DFT results

ordered Ga0.25Al0.75P (space group P-43m), point defect Cr_i, alloy with ordered site occupancies by r²SCAN → nearest-neighbour Cr–P distance, charge state +2 2.38 Å